Simulation summary

With ωB97X-D3(BJ), we obtain for the gas-phase formation of Mo(HCOO)I3 and HI from MoI4 and HCOOH by protonolysis a r(Mo–O) for the bond formed in the first product of 2.00 Å, a MBO(Mo–O) for the new bond in the first product of 1.06, a partial atomic charge (Hirshfeld) on Mo in product 1 of 0.48 e, a length of the newly formed H–I bond in the second product of 1.61 Å and a BO_Mayer(H–I) of the new bond in product 2 of 0.99.